Calculated properties

monoclinic ordered MgAl0.5In0.5PO5 (P2_1) was studied in MACE-MPA-0 (machine-learned potential) (remark: doubtful: the cell and its end members may not have kept one structure), where its enthalpy of mixing ΔH_mix from the P21/c end members MgAlPO5 and MgInPO5 equals 12.65 meV per atom.